Computed values

monoclinic HfO$_2$ (P2$_1$/c, monoclinic), S at the O position (S$_\text{O}$), O site with 3 Hf ligands, mean bond length 2.08 Å, net spin moment 0 μB when the charge is +6 and 1 μB when it is +5, metastable geometry at charge +6
functional: HISS
remark: it has rearranged away from the named sites; the same atoms are lower as another defect; one charge is never the lowest (negative U); an unsure charge correction; one vibration describes it poorly; the host also self-traps holes; such barriers missed their lab check, and real ones can be far lower
classical hole capture barrier at charge +5 from the configuration coordinate diagram: 0.23 eV
E$_b$ (Marcus), hole capture, q = +5: 0.11 eV

cobalt silicide (CoSi$_2$) (Fm$\bar{3}$m, cubic), (100) cleavage, CaF2-type, cut across a 1.33 Å interplanar gap to give one Co- and one Si-terminated surface
functional: DFT-r2SCAN
remark: not checked against measurements; r2SCAN probably overstates the clean faces' magnetism
work of cleavage into two relaxed (1×1) surfaces: 5.21 J/m²
ideal work of separation W$_{sep}$ to create two unrelaxed surfaces: 5.24 J/m²
critical cleavage stress σ$_c$ for rigid separation: 30.9 GPa
opening displacement at peak traction: 0.6 Å
rigid W$_{sep}$ per broken bond: 0.77 eV

Ir(111)-(2×2) with 0.25 ML of O in fcc sites, C atom (in C4H10AlO; bonded to 3 H and C; C-C 1.52 Å) of reacted AlMe2(OiPr) (split into C4H10AlO (on Ir and O) and CH3 (on O)), adsorbed at an areal density of 0.98/nm²
functional: r2SCAN+rVV10
remark: other products may be lower
C–H bond length: 1.09 Å
vertical position with respect to the top non-H surface atom prior to adsorption: 2.4 Å

Sc-terminated ScSi(010) slab with B substituted at one Sc site 2.6 Å below the surface, axes c < a < b, B relaxes off the site
functional: BEEF-vdW on rescaled rev-vdW-DF2 geometries
remark: the same calculation in rev-vdW-DF2 missed its lab check on pure metals; metastable, as a structure with a displaced host atom lies over 1 eV lower; reference state: run without spin, though it may be magnetic
E$_{segr}$ from a like site at 4.8 Å depth to this site (negative if exothermic): 0.18 eV

near-surface diffusion of H deeper into Al/Ir-terminated IrAl(110), most weakly bound atom of a 9.8 atoms/nm² H adlayer (5 per cell), the rest remaining adsorbed, from its most stable subsurface site within 2.15 Å of the surface to its most stable site at a depth of 2.15–4.3 Å
functional: r2SCAN+rVV10 on rescaled rev-vdW-DF2 geometries
remark: not checked against measurements
E$_a$ (overall, without ZPE): 0.81 eV

hydroxylated bixbyite In2O3(111), with 3.4 bridging OH per nm², band of the O-H stretch of OH bonded to three In (one mode per cell) at the reacting site after the step O-H* + MoO2Cl2 → O-MoO2Cl* + HCl, 1.8 nm² cell
functional: DFT-PBEsol
remark: not checked against measurements; noisy force constants; the product may have lower forms
IR intensity per cell with the field normal to the surface: 21 km/mol

gaseous CHBr3⁻, doublet, anion of: tribromomethane
functional: ωB97X-D3(BJ)
maximum Br-C-H angle: 111 degrees

[Co(NO$_3$)(H$_2$O)$_5$]⁺(aq), octahedral, quartet, ligand bound by 1 O; ligand, in any protonation state: nitrate
functional: ωB97M-V/SMD//B3LYP-D4 with 12 explicit outer waters
sum of IAO charges on the outer-shell water molecules: 0.35 e

4H-SiC (P63mc), Co on C's site, 4H polytype, quasi-cubic (k) C site, charge -1, Co relaxed off the site, like an interstitial beside a vacancy
functional: DFT-HSE06
remark: from a small supercell, whose images affect the defect strongly
shortest Co–C distance among the neighbors of Co and of its initial site: 2.04 Å
radial force constant for the shortest Co–C contact (counting C atoms neighbouring Co or its unrelaxed site): 8.4 eV/Å²
shortest Co–Si distance among the neighbors of Co and of its initial site: 2.07 Å
radial force constant for the shortest Co–Si contact (counting Si atoms neighbouring Co or its unrelaxed site): 13.9 eV/Å²
cobalt–carbon separation (2nd–3rd closest C atoms neighbouring Co or its initial position): 2.07 Å
Co–C bond-stretching force constant k (2nd–3rd closest C among the neighbours of Co and of its original site): 6.5 eV/Å²

amorphous InGaZnO4 (cooled at 3 K/ps), In atom (bonded to 6 O; 3.25 Å from the defect) at an O vacancy (charge +2; the missing O was bonded to 3 Ga; nearest metals Ga at 1.7 Å, Ga at 2.1 Å, Ga at 2.7 Å, Ga at 2.7 Å and In at 3.3 Å)
functional: DFT-r2SCAN
remark: such values missed their lab check, which had only other elements; a learned potential made the glass; includes a lasting rearrangement of the glass
¹¹⁵In quadrupole coupling C_Q (eQV_zz/h): -138 MHz
quadrupole asymmetry parameter η: 0.45

a shorted capacitor of wurtzite AlN (0001) between O-ended RuO2(101) electrodes, 8 cation planes thick, rutile RuO2 strained to fit the film, single domain
functional: RPBE on r2SCAN+rVV10 geometries
remark: the same calculation in HSE06 missed its lab check; an electrode reconstructed; an interface reacted
n-type Schottky barrier with polarisation pointing away from the interface: 3.60 eV
electron barrier height for polarization directed toward the interface: 2.35 eV
hole Schottky barrier height with polarization pointing away from the interface: 0.70 eV
hole Schottky barrier height with polarization pointing toward the interface: 1.95 eV

AsH$_3$ adsorption on clean Ia-3 Y$_2$O$_3$(111), adsorbed without dissociation, 0.52/nm²
functional: ωB97M-V//r2SCAN+rVV10
remark: not checked against measurements; at best metastable, as a reacted form is lower in r2SCAN+rVV10
E$_{slab}$+ads − E$_{slab}$ − E$_{ads}$,free: -0.59 eV

indium nitride (InN), Ce at the In position (Ce$_\text{In}$)
functional: DFT-r2SCAN
net atomic charge of Ce from Bader analysis, defect charge state +1: 2.07 e

gas-phase ion-pair formation e⁻ + InMe2Br → InMe2⁺ + Br⁻ + e⁻
functional: B2GP-PLYP-D3(BJ)//ωB97X-D3(BJ)
remark: not checked against measurements
0 K thermochemical threshold energy: 6.36 eV

an extra Mg atom in amorphous Ta4N5, relaxed from the largest voids, mean over sites
functional: DFT-r2SCAN
remark: this method missed its lab check; a learned potential made the glass; the glass settled further at some sites; other atoms move most in some hops; single hops understate the barrier to diffusion
lowest single-hop migration barrier: 1.24 eV
solution energy at the saddle point of the lowest-barrier hop, relative to bulk Mg: 0.93 eV

freestanding (10$\bar{1}$0)-oriented α-Al$_2$O$_3$ (corundum structure, R$\bar{3}$c) film 12 cation layers thick, orientation given for a 4.8 × 4.8 × 13.0 Å bulk cell, each surface with 3 NH in place of 3 O per 62 Å²
functional: r2SCAN+rVV10
remark: not checked against measurements
mean surface M–(μ_3-NH) distance: 2.02 Å
mean Bader charge of surface μ_3-NH: -1.58 e
mean bond length of surface oxygen with 2 cation neighbours: 1.76 Å
average Bader charge of 2-fold coordinated surface O: -1.64 e
mean bond length of surface oxygen with 3 cation neighbours: 1.86 Å
average Bader charge of 3-fold coordinated surface O: -1.67 e

pristine hexagonal La$_2$O$_3$(0001), reaction La(acac)* + Hacac(g) → La(acac)2* + H* (on O) at a top La atom (originally bonded to 6 O), 1.20 nm^2 surface supercell
functional: ωB97M-V//r2SCAN+rVV10
remark: not checked against measurements; crowded by its periodic images
ligand uptake energy (negative = exothermic): -2.33 eV

aluminum nitride (AlN), O at the N position (O$_\text{N}$), charge 0, spin 1/2, about Cs symmetry, nucleus: Al with 4 N at 1.87 to 1.91 Å, 3.11 Å from the atom with the most spin, mean of 2 alike
functional: PBEsol on HSE06 geometries
remark: this charge is never the stable one; the isotropic part lacks core polarization
isotropic ²⁷Al HFCC: 34.0 MHz
axial hyperfine coupling constant b of ²⁷Al with A∥ = a + 2b: 1.03 MHz

titanium silicide (TiSi$_2$) (Fddd, orthorhombic), tin on the silicon sublattice at the (001) stacking fault, 1/4[110] translation, with b the shortest axis and c the longest
functional: DFT-r2SCAN
net atomic charge of Sn from Bader analysis, site nearest the fault plane: -0.28 e
d$_{NN}$(Sn), site closest to fault plane: 2.665 Å
net atomic charge of Sn from Bader analysis, far from the fault: -0.28 e
nearest-neighbor distance of Sn far from the fault: 2.645 Å
relaxation volume Ω$_{rel}$ in the bulk-like region distant from the fault: 10.2 Å³

an interstitial O2 molecule in amorphous In-Ga-Zn oxide (In:Ga:Zn = 3:1:1), at a site beside a void where it rests at charge 0 as a triplet O2 molecule, with O bonded to no metal, and O bonded to no metal
functional: HSE06 (relaxed in HSE06)
remark: a learned potential made the glass; not checked against measurements, and a related check on crystals missed; one site in one model; includes a lasting rearrangement of the glass
U_eff: -0.07 eV

initially clean monoclinic ZrO$_2$($\bar{1}$11) with 1.5 HCl per nm² adsorbed, 1.33 nm^2 surface supercell
functional: r2SCAN+rVV10
remark: from a provisional projection
back-bond strength as mean ICOHP before modification, O–Zr bonds that stay intact at surface O bonding to 1 added H: -6.47 eV
⟨ICOHP⟩ of intact O–Zr backbonds, after modification, surface O with 1 added H: -3.85 eV

Ru(0001) with O adatoms occupying one in four hcp hollows in a (2×2) array, reaction MoO2Cl2 → MoO2Cl* + Cl* (dissociative adsorption), periodic surface cell, 1.01 nm²
functional: RPBE//r2SCAN+rVV10
remark: not checked against measurements; the path was followed in a higher electronic state
ΔE$_{ads}$ before reaction (negative if bound): -0.09 eV

a-InGaO (In:Ga = 1:1), In atom (neighbours O at 2.13, 2.13, 2.21, 2.21 and 2.30 Å; nearest metal Ga at 3.12 Å; 4.55 Å from the defect) at an O vacancy (charge +1; the missing O was bonded to 3 Ga; nearest metals Ga at 1.8 Å, Ga at 2.5 Å, Ga at 2.7 Å, In at 3.0 Å and Ga at 3.3 Å)
functional: LAK on r2SCAN geometries
remark: a learned potential made the glass; it may ionize in a larger cell; this form is never the stable one in HSE06
s-orbital spin population in the atom's PAW sphere: 0.004 electrons
atomic p spin population (PAW sphere): 0.001 electrons
spin-up minus spin-down d occupation in the atom's PAW sphere: 0.000 electrons

Mo(110) (clean surface), Mo(C6H6)2 adsorbed on a full inhibitor layer of acetic acid (bound by AcOH → C2H3O* + O* + ½ H2; 3.9 per nm²), less one molecule per cell,, simulation cell cross-section 1.54 nm²
functional: r2SCAN+rVV10
shortest distance from the molecule's H to an inhibitor's O: 2.28 Å
height of the precursor Mo atom above the topmost heavy atom of the undisturbed layer: 2.3 Å
total Bader charge of the adsorbed molecule: 0.40 e

wurtzite AlN doped with 33.3% Lu on the cation sites, (0001) epitaxial film, biaxial strain of -1%, alloy modelled by one Al$_{32}$Lu$_{16}$N$_{48}$ SQS, spatially uniform P reversal passing through hexagonal BN-like layers
functional: r2SCAN+rVV10
mean anion displacement between the two polarization states, relative to the cations: 1.163 Å
effective charge per anion over the polarisation reversal path: -2.97 e

free pair of neutral argon and tantalum atoms, ΔE = E$_{pair}$ − ΣE_atom, lowest electronic state identified
functional: scalar-relativistic LDA
remark: not checked against measurements; lacks spin-orbit coupling, which matters here
pair interaction energy at an interatomic distance of 1.6 Å: 11.43 eV
pair interaction energy at an interatomic distance of 1.8 Å: 4.717 eV
pair interaction energy at an interatomic distance of 2 Å: 1.744 eV
pair interaction energy at an interatomic distance of 2.2 Å: 0.561 eV
pair interaction energy at an interatomic distance of 2.4 Å: 0.133 eV
pair interaction energy at an interatomic distance of 2.6 Å: -0.012 eV

amorphous In-Ga-Zn oxide (In:Ga:Zn = 1:1:2), O atom (bonded to 2 Ga and 1 Zn; 3.45 Å from the defect) at interstitial H (charge -1; as H on metal; nearest metals Ga at 1.6 Å, Ga at 2.4 Å, In at 2.4 Å, Zn at 2.5 Å and Zn at 3.2 Å)
functional: DFT-r2SCAN
remark: not checked against measurements; a learned potential made the glass; usually not the lowest form at this charge; without the cell's charged background, about 0.2 eV higher per unit of positive charge; with the core hole its sign may differ
O 1s binding energy shift without final-state effects, relative to the O average in the defect-free film: -0.10 eV
defect-induced initial-state shift in the O 1s binding energy of the same atom: -0.03 eV

the reaction NH3* + Cl* → NH2* + HCl* on Si-terminated IrSi(011) (axes b < a < c)
functional: RPBE//rev-vdW-DF2
remark: not checked against measurements
reaction energy relative to isolated adsorbed species, without coadsorbate interactions: 1.33 eV

gas-phase dissociative electron attachment e⁻ + InMe2(PH3) → InMe(PH3)⁻ + CH3
functional: CCSD(T)//ωB97X-D3(BJ)
remark: not checked against measurements
0 K thermochemical threshold energy: 1.07 eV

WAl$_{12}$ intermetallic (Im$\bar{3}$, cubic), geometry optimized at the r²SCAN level
functional: r2SCAN with spin–orbit coupling + Boltzmann transport with a constant mean free path
remark: not checked against measurements
relative resistivity change in a transverse magnetic field (orbital effect, averaged over three axes, B times mean free path of 100 T nm): 3.8 %
relative resistivity change in a transverse magnetic field (orbital effect, averaged over three axes, B times mean free path of 1000 T nm): 100 %
orbital Δρ$_∥$/ρ$_0$ averaged over three axes at Bℓ = 100 T·nm: 2.2 %
orbital Δρ$_∥$/ρ$_0$ averaged over three axes at Bℓ = 1000 T·nm: 42 %

bare W(110) slab, Cl atom (in Cl4Ta; bonded to Ta) of reacted TaCl5 (split into Cl4Ta (on W) and Cl (on W)), adsorbed at an areal density of 0.88/nm²
functional: RPBE ΔSCF on r2SCAN+rVV10 geometries
remark: not checked against measurements; other products may be lower
Cl 2p3/2 binding energy plus the adsorbate-free surface's work function, minus the mean 2p3/2 binding energy of the inequivalent Cl atoms bonded to Ta in gaseous TaCl$_5$: -2.69 eV

reaction CCHCC* → CHC* + C2* on Si-terminated PtSi(011) (axes b < a < c)
functional: RPBE//rev-vdW-DF2
forward activation barrier from the adsorbed reactant: 2.03 eV